Calculated properties

Calculations on CdI2-type anhydrous magnesium chloride (biaxially strained by +1.5% in the (0001) plane, cell otherwise fixed) with LDA yield a computed min. direct gap of 5.146 eV. In experiments on unstrained MgCl2 (R-3m), the band gap is 9.2 eV.